Simulation summary

Compound & System & Theory & Remark & Thermochemical reaction threshold ΔE(0 K) [eV] \\
\hline
the gas-phase dissociative ionization e⁻ + B(CO) → B⁺ + CO + 2 e⁻ & - & PBE0-D3(BJ)//ωB97X-D3(BJ) & not checked against measurements & 10.27 \\
the gas-phase ion-pair formation e⁻ + SiMe(OEt)3 → Si(OEt)3⁺ + CH3⁻ + e⁻ & - & ωB97M-V//ωB97X-D3(BJ) & not checked against measurements & 9.87 \\
electron-impact dissociative attachment of NClBr gas forming NBr and Cl⁻ & - & B2GP-PLYP-D3(BJ)//ωB97X-D3(BJ) & not checked against measurements & -1.53 \\
gas-phase dissociative ionization e⁻ + TaCl(OMe) → Ta(OMe)⁺ + Cl + 2 e⁻ & - & r²SCAN-D4//ωB97X-D3(BJ) & not checked against measurements; a ground state's spin is unsure & 11.93 \\
electron-impact dissociative attachment of SiF$_{2}$Br$_{2}$ gas forming SiF$_{2}$Br and Br⁻ & - & ωB97M-V//ωB97X-D3(BJ) & not checked against measurements & 0.85 \\
the gas-phase dissociative ionization e⁻ + nPr → C2H5⁺ + CH2 + 2 e⁻ & parent molecule: propyl radical & CCSD(T)//ωB97X-D3(BJ) & not checked against measurements & 12.24 \\
gas-phase dissociative ionization e⁻ + Ta(NtBu)Cl → Ta(NtBu)⁺ + Cl + 2 e⁻ & - & r²SCAN-D4//ωB97X-D3(BJ) & not checked against measurements; a ground state's spin is unsure & 11.46 \\
the gas-phase dissociative ionization e⁻ + PHCl → PCl⁺ + H + 2 e⁻ & - & CCSD(T)//ωB97X-D3(BJ) & not checked against measurements & 12.20 \\
gas-phase dissociative electron attachment e⁻ + Mo(vinyl)F5 → Mo(vinyl)F4 + F⁻ & - & r²SCAN-D4//ωB97X-D3(BJ) & not checked against measurements & 0.25 \\
electron-induced breakup of a free CH$_{2}$FCN molecule into structurally rearranged CH$_{2}$FC⁺, a neutral nitrogen atom and 2 outgoing electrons & parent molecule: fluoroacetonitrile & CCSD(T)//ωB97X-D3(BJ) & - & 15.47 \\
electron-impact dissociative attachment of RuF(CO)$_{4}$ gas forming Ru(CO)$_{4}$ and F⁻ & - & r²SCAN-D4//ωB97X-D3(BJ) & not checked against measurements & 0.31 \\
the gas-phase ion-pair formation e⁻ + TiCl3(NH2) → TiCl3⁺ + NH2⁻ + e⁻ & - & B2GP-PLYP-D3(BJ)//ωB97X-D3(BJ) & not checked against measurements & 11.62 \\
gas-phase dissociative ionization e⁻ + MgEtCl → MgCl⁺ + C2H5 + 2 e⁻ & - & B2GP-PLYP-D3(BJ)//ωB97X-D3(BJ) & not checked against measurements & 10.09 \\
the gas-phase dissociative ionization e⁻ + Mo(iPr)Cl5 → Mo(iPr)Cl4 + Cl⁺ + 2 e⁻ & - & ωB97M-V//ωB97X-D3(BJ) & not checked against measurements & 14.35 \\
the gas-phase ion-pair formation e⁻ + NbF2 → NbF⁺ + F⁻ + e⁻ & - & r²SCAN-D4//ωB97X-D3(BJ) & not checked against measurements & 10.70 \\
breakup of a free S(OH) molecule into atomic sulfur and OH⁻ on electron capture & - & ωB97M-V//ωB97X-D3(BJ) & not checked against measurements & 1.67 \\
electron-induced dipolar dissociation of gaseous MoO$_{2}$Cl(OH) into Cl⁻ and MoO$_{2}$(OH)⁺ & - & ωB97M-V//ωB97X-D3(BJ) & not checked against measurements & 9.64 \\
gas-phase ion-pair formation e⁻ + Ru(chd)(CO) → Ru(chd)⁻ + CO⁺ + e⁻ & chd: 1,3-cyclohexadiene & r²SCAN-D4//ωB97X-D3(BJ) & not checked against measurements & 16.02 \\
gas-phase dissociative electron attachment e⁻ + Ru(iPrCp) → Ru⁻ + iPrCp & - & PBE0-D3(BJ)//ωB97X-D3(BJ) & not checked against measurements; an atom's spin-orbit lowering may be too small & 2.29 \\
the gas-phase dissociative ionization e⁻ + ZnH(tBu) → Zn(tBu) + H⁺ + 2 e⁻ & - & r²SCAN-D4//ωB97X-D3(BJ) & not checked against measurements & 16.68 \\
the gas-phase dissociative ionization e⁻ + mmp → CH3OCH2C(O)CH3 + CH3⁺ + 2 e⁻ & parent molecule: 1-methoxy-2-methyl-2-propoxyl radical & PBE0-D3(BJ)//ωB97X-D3(BJ) & not checked against measurements & 10.32 \\
the gas-phase dissociative ionization e⁻ + GaHMe2 → GaMe2 + H⁺ + 2 e⁻ & - & r²SCAN-D4//ωB97X-D3(BJ) & not checked against measurements & 16.92 \\
gas-phase dissociative ionization e⁻ + BMe2(iPr) → BMe2 + iPr⁺ + 2 e⁻ & - & B2GP-PLYP-D3(BJ)//ωB97X-D3(BJ) & not checked against measurements & 11.32 \\
the gas-phase dissociative ionization e⁻ + GeH2(NH2) → GeH(NH2)⁺ + H + 2 e⁻ & - & CCSD(T)//ωB97X-D3(BJ) & not checked against measurements & 10.44 \\